TPSS gives YNiP (P63/mmc) a formation energy of -1.24 eV/atom. optB86b-vdW gives tetragonal SnLaAg (No. 129) a formation energy of -0.64 eV/atom. rMS-RPBEl gives cubic nickel germanide (No. 198) a formation energy of -0.23 eV/atom. PET-OMAD-S (machine-learned potential) gives tetragonal AgRuMo (No. 107) a formation energy of 0.35 eV/atom. TM predicts that rhombohedral HfScP2 (No. 166) has a formation energy of -1.46 eV/atom. SevenNet-l3i5 (machine-learned potential) gives tetragonal VMgGe (No. 129) a formation energy of -0.20 eV/atom. r²SCAN gives TaNbTe2 (P-62m) a formation energy of -0.01 eV/atom. r2SCAN+SOC gives rhombohedral GaZnPdBa (No. 160) a formation energy of -0.54 eV/atom. r2SCAN+D3(BJ)-ATM gives orthorhombic RhIr2ScB2 (No. 65) a formation energy of -0.70 eV/atom. HSE06 gives tetragonal NiLiBr4 (No. 82) (remark: not the ground state) a formation energy of -0.91 eV/atom. MACE-MPA-0 (machine-learned potential) gives tetragonal GaZn2Ag4Mg (No. 123) (remark: doubtful: it relaxed to a cell whose proportions differ from the given one's by over 8%) a formation energy of -0.09 eV/atom. LDA gives Ga2AlBP4 (P3m1) a formation energy of -0.26 eV/atom.